Computed values

With r2SCAN+rVV10, we obtain for CuOF$_2$ in C2/m, no. 12 a net magnetization of 0.00 μB per atom.

Calculations on Ga$_2$AgBa$_5$ in I4/mcm, no. 140 with r2SCAN yield a net magnetization of 0.00 μB per atom.

With r2SCAN+U, we obtain for AgPuP$_2$O$_8$ in P$\bar{1}$, no. 2 a net magnetization of 0.00 μB per atom.

Calculations on FeRuAl2 in I4/mmm with r2SCAN yield a net magnetization of 0.00 μB per atom.

Calculations on Cu$_2$La$_2$Ge in C2/m, no. 12 with r2SCAN yield a net magnetization of 0.00 μB per atom.

Calculations on LiPb2CeSe4 in P2/m with r2SCAN+rVV10 yield a net magnetization of 0.00 μB per atom.

Calculations on C$_6$H$_4$Br$_5$Mo$_2$S$_4$ in R$\bar{3}$, no. 148 with r2SCAN+rVV10 yield a net magnetization of 0.00 μB per atom.

With r2SCAN, we obtain for PtSr$_2$Ba$_3$ in Immm, no. 71 a net magnetization of 0.00 μB per atom.